Calculated properties

[r²SCAN+rVV10] freestanding Hf0.5Zr0.5O2 membrane with (-111) faces and 6 cation layers, derived from the monoclinic P21/c polymorph, hafnium and zirconium occupying alternate planes, 2 H2O added to each face of the 44 Å² cell (remark: not checked against measurements; sensitive to the arrangement of H): magnitude of the difference between its faces' vacuum levels = 0.04 eV, change in ionisation energy from the bare film (from the bulk band edge, mean of both faces) = -0.64 eV
[RPBE//rev-vdW-DF2] the reaction Si2H6* → SiH3SiH2* + H* on Co/Si-terminated CoSi(100) precovered with 1.9 (Cp) per nm², 1.56 nm² cell (remark: not checked against measurements; it may split as it lands): reaction energy (each species adsorbed separately) = -0.39 eV